Calculated properties

amorphous Hf2Si2O5N2, over 5 cells of 110 atoms by r2SCAN+rVV10 (remark: a learned potential made the glass) → calculated median electronic gap at k = 0 including band tails 3.24 eV